Computed values

an isolated In atom on Cl–Si(111) with one Cl bonded to every outermost Si atom was studied in rev-vdW-DF2 (remark: the same calculation in r2SCAN+rVV10 missed its lab check on metal adatoms), where its adsorption energy from the free atom (negative if bound) equals -1.593 eV.
Within PBEsol, the Co monomer on Cu(111) with a quarter of the first-layer atoms replaced by Ge (remark: the same calculation in r2SCAN+rVV10 missed its lab check on metal adatoms; the added element's arrangement is assumed) is found to have an adsorption energy from the free atom (negative if bound) of -3.245 eV.